DFT results

* CGeSi2 (#42), uniaxial [001] strain of -0.8%: DFT-HSE06 lowest zone-centre optic mode frequency (negative when imaginary) 161.1 1/cm
* RbNaZnS2 (C2/c): DFT-r2SCAN lowest zone-centre optic mode frequency (negative when imaginary) 39.71 1/cm, ε∞ (isotropic average) 3.714, direction-averaged n(0) 1.927
* ordered ZnSe0.25Te0.75 (#65): PET-OMat-S (machine-learned potential) lowest zone-centre optic mode frequency (negative when imaginary) -69.72 1/cm
* HfMoB4 (Immm): MACE-MPA-0 (machine-learned potential) lowest zone-centre optic mode frequency (negative when imaginary) 137.6 1/cm
* BeMg2O3 (#9): DFT-HSE06 lowest zone-centre optic mode frequency (negative when imaginary) 159.7 1/cm
* MoW5 (#123), at the lattice parameters of Nb5Mo: DFT-r2SCAN lowest zone-centre optic mode frequency (negative when imaginary) 80.56 1/cm
* AgAuMgY (#216): DFT-PBEsol lowest zone-centre optic mode frequency (negative when imaginary) 66.61 1/cm, electron mean free path at 300 K 5.187 nm
* infinite-layer SrCuO2 (P4/mmm), +4.5% shear strain between [110] and [001]: DFT-r2SCAN lowest zone-centre optic mode frequency (negative when imaginary) 145.8 1/cm